## BiCd3Cl3 in Pm, no. 6
DD-PBE0 results
remark: doubtful: the cells may differ in a second way, such as a distortion that only some of them made, so their differences needn't come from the stated change
theoretical minimum vertical band gap: 1.478 eV